OFR2 run on V₃GaC₂ (space group P6₃/mmc), Sn_Ga defect, 1 in 8 (remark: doubtful: it includes the strain energy of another functional's geometry) finished: ΔE_sub = 0.78 eV
GGA-PBEsol run on Ba₄Bi₂S (space group I4/mmm) finished: calculated band-gap energy = 0.42 eV
HSE06 run on In₃Ga₂N₅ (space group I-4m2) finished: calculated largest spacing between adjacent energy levels near the Fermi level = 1.111 eV, calculated energy gap between occupied and unoccupied states = 1.111 eV
HSE06 run on (11-20)-oriented CsLaTe₂ surface (space group R-3m), 9.4 Å film finished: specific surface energy = 0.38 J m⁻²
TASK run on tungsten diphosphide (WP₂) (space group Cmc2₁), Au_W defect, 12.5% Au (remark: doubtful: the average over energy may be far from the value at the Fermi level itself, and can even change the other way) finished: mean density of states in a window of roughly ±0.4 eV centred on EF = 0.223 states/eV per atom
r²SCAN run on SrPdMnGe2 (space group I-4m2), neutral Pd vacancy, 25-atom cell finished: mean outward relaxation of the nearest neighbours around the defect = -0.036 angstrom, max. displacement of host atoms = 0.058 angstrom
PET-OMat-S (machine-learned potential) run on TiNi4P2 (space group P42/mnm) finished: E_form = -0.70 eV per atom
r²SCAN run on HfMoGe (space group Pnma) finished: E_form = -0.60 eV per atom
r²SCAN run on (010)-oriented MgZnS₂ surface (space group Pmc2₁), 20.3 Å film finished: conduction band minimum below the vacuum level = 3.07 eV
N12 run on SrLa₄Te₅ (space group I4/mmm), neutral V_Te defect (next to 2 La and 4 Sr), 30-atom cell, from the pure elements (remark: doubtful: it includes the strain energy of another functional's geometry) finished: E_form = 3.68 eV
r²SCAN run on Mg₂Pt₉Ga (space group P4/mmm), neutral V_Pt defect (site 1 of 4), 24-atom cell finished: mean density of states in a window of roughly ±0.4 eV centred on EF = 0.719 states/eV per atom
HSE06 run on KNaCdSnS₄ (space group I-4), Au_Cd defect, 1 in 4 finished: ΔE_sub = 2.06 eV
GGA-PBEsol run on diiron silicide (Fe₂Si) (space group P-3m1), Ti_Fe defect (next to 2 Fe and 6 Si), 1 in 24 finished: ΔE_sub = 0.35 eV
LDA run on Ta2TiSi3C6 (space group P3m1), B substituting for C (site 5 of 6), 1 in 18 finished: mean density of states in a window of roughly ±0.4 eV centred on EF = 0.323 states/eV per atom
BEEF-vdW run on (110)-oriented MgHf₃N surface (space group Cmcm), 12.5 Å film (remark: doubtful: it includes the strain energy of another functional's geometry) finished: specific surface energy = 2.14 J m⁻²
HSE06 run on SrPS4 (space group P-1), (010) surface, 12.7 Å film finished: mean nearest-neighbour distance = 2.185 angstrom, extent of the slab's atomic coordinates along the surface normal = 11.59 angstrom, shortest interatomic distance = 1.979 angstrom